crystal, case, theory, remark, result
clean (100) surface of TiN, "WCl5 adsorbed on a full inhibitor layer of acetylacetone (enol) (bound by Hacac → C5H7O2* + ½ H2; 3.4 per nm²), A = 1.78 nm² per cell", r2SCAN+rVV10, "the adsorbed precursor is ionized, so this holds only at about one per cell", shortest distance from the molecule's Cl to an inhibitor's H 2.63 Å; height of the precursor's W above the undisturbed layer's top heavy atom 3.2 Å; net Bader charge of the adsorbed molecule -0.81 e
bare (110) face of tungsten, "dichlorobis(cyclopentadienyl)hafnium adsorbed on a full inhibitor layer of bis(dimethylamino)dimethylsilane (bound by SiMe2(NMe2)2 → SiC4H12N* + C2H6N*; 1.3 per nm²), A = 1.48 nm² per cell", r2SCAN+rVV10, "the inhibitors move aside, over an unknown barrier", shortest distance from the molecule's Cl to an inhibitor's H 2.71 Å; height of the precursor's Hf above the undisturbed layer's top heavy atom 2.6 Å; net Bader charge of the adsorbed molecule -0.03 e
amorphous Al2O3 with 7.2 OH/nm², "MoOCl4 adsorbed on a full inhibitor layer of butylphosphonic acid (bound by BuPO3H2 + OH* → PC4H10O3* + H2O; 5.4 per nm²), A = 1.11 nm² per cell", r2SCAN+rVV10, one patch of a glass that a learned potential made; the reference layer relaxed to a lower form; the slab has a lower form, shortest distance from the molecule's Cl to an inhibitor's H 2.81 Å; height of the precursor's Mo above the undisturbed layer's top heavy atom -0.4 Å; net Bader charge of the adsorbed molecule -0.02 e
hydroxylated monoclinic ZrO2(-111) with 4.5 bridging OH nm⁻², "MoCl5 adsorbed on a full inhibitor layer of (dimethylamino)trimethylsilane (bound by SiMe3(NMe2) + H* → SiC3H9* + C2H7N; 3.0 per nm²), A = 1.33 nm² per cell", r2SCAN+rVV10, -, shortest distance from the molecule's Cl to an inhibitor's H 2.83 Å; height of the precursor's Mo above the undisturbed layer's top heavy atom 2.8 Å; net Bader charge of the adsorbed molecule -0.02 e
bare (110) face of molybdenum, "MoCl5 adsorbed on a full inhibitor layer of pyridine (bound by pyridine → C5H4N* + ½ H2; 4.6 per nm²), A = 1.54 nm² per cell", r2SCAN+rVV10, "the adsorbed precursor is ionized, so this holds only at about one per cell", shortest distance from the molecule's Cl to an inhibitor's H 2.54 Å; height of the precursor's Mo above the undisturbed layer's top heavy atom 2.6 Å; net Bader charge of the adsorbed molecule -0.90 e
"dried a-SiO2 with strained, exposed Si sites and 1.4 free OH/nm²", "MoCl5 adsorbed on a full inhibitor layer of aniline (bound by aniline → C6H6N* + H*; 1.4 per nm²), A = 1.45 nm² per cell", r2SCAN+rVV10, one patch of a glass that a learned potential made; the slab has a lower form, shortest distance from the molecule's Cl to an inhibitor's H 2.34 Å; shortest distance from the molecule's Mo to the surface's O 2.29 Å; height of the precursor's Mo above the undisturbed layer's top heavy atom 0.5 Å; net Bader charge of the adsorbed molecule -0.32 e
amorphous Ta2O5 with 4.7 OH/nm², "MoCl5 adsorbed on a full inhibitor layer of (dimethylamino)trimethylsilane (bound by SiMe3(NMe2) + H* → SiC3H9* + C2H7N; 3.9 per nm²), A = 1.27 nm² per cell", r2SCAN+rVV10, one patch of a glass that a learned potential made; the slab has a lower form, shortest distance from the molecule's Cl to an inhibitor's H 2.81 Å; height of the precursor's Mo above the undisturbed layer's top heavy atom 1.4 Å; net Bader charge of the adsorbed molecule -0.02 e
bare Ru(0001), "MoO2Cl2 adsorbed on a full inhibitor layer of butanethiol (bound by BuSH → C4H9S* + ½ H2; 5.7 per nm²), less one molecule per cell,, 1.57 nm² cell", r2SCAN+rVV10, "it binds more strongly between the inhibitors; the adsorbed precursor is ionized, so this holds only at about one per cell", shortest distance from the molecule's Cl to an inhibitor's H 2.76 Å; height of the precursor's Mo above the undisturbed layer's top heavy atom 0.0 Å; net Bader charge of the adsorbed molecule -0.59 e
amorphous HfO2 with 6.7 OH/nm², "MoCl5 adsorbed on a full inhibitor layer of aniline (bound by aniline + OH* → C6H6N* + H2O; 4.2 per nm²), A = 1.19 nm² per cell", r2SCAN+rVV10, "one patch of a glass that a learned potential made; the adsorbed precursor is ionized, so this holds only at about one per cell", shortest distance from the molecule's Cl to an inhibitor's H 2.75 Å; height of the precursor's Mo above the undisturbed layer's top heavy atom 1.0 Å; net Bader charge of the adsorbed molecule -0.54 e
Cu2O(100) with 5.6 bridging OH/nm² (model of native copper oxide), "HfCl4 adsorbed on a full inhibitor layer of butanethiol (bound by BuSH + OH* → C4H9S* + H2O; 5.6 per nm²), less one molecule per cell,, A = 1.43 nm² per cell", r2SCAN+rVV10, -, shortest distance from the molecule's Cl to an inhibitor's H 2.87 Å; height of the precursor's Hf above the undisturbed layer's top heavy atom 2.2 Å; net Bader charge of the adsorbed molecule 0.01 e
a-Si3N4 with 4.3 NH2/nm² and 4.3 NH/nm², "dichlorobis(cyclopentadienyl)hafnium adsorbed on a full inhibitor layer of acetic acid (bound by AcOH + NH2* → C2H3O2* + NH3; 4.3 per nm²), A = 1.16 nm² per cell", r2SCAN+rVV10, one patch of a glass that a learned potential made; the slab has a lower form, shortest distance from the molecule's Cl to an inhibitor's H 2.72 Å; height of the precursor's Hf above the undisturbed layer's top heavy atom 1.6 Å; net Bader charge of the adsorbed molecule 0.02 e
a-WO3 surface (4.1 OH nm⁻²) representing the native oxide of tungsten, "HfCl4 adsorbed on a full inhibitor layer of (dimethylamino)trimethylsilane (bound by SiMe3(NMe2) + H* → SiC3H9* + C2H7N; 2.7 per nm²), A = 1.46 nm² per cell", r2SCAN+rVV10, one patch of a glass that a learned potential made, shortest distance from the molecule's Cl to an inhibitor's H 2.77 Å; height of the precursor's Hf above the undisturbed layer's top heavy atom 1.2 Å; net Bader charge of the adsorbed molecule 0.01 e
bare (111) face of copper, "MoCl5 adsorbed on a full inhibitor layer of pyridine (bound by pyridine → C5H4N* + ½ H2; 4.7 per nm²), A = 1.48 nm² per cell", r2SCAN+rVV10, "the adsorbed precursor is ionized, so this holds only at about one per cell", shortest distance from the molecule's Cl to an inhibitor's H 2.52 Å; height of the precursor's Mo above the undisturbed layer's top heavy atom 3.3 Å; net Bader charge of the adsorbed molecule -0.90 e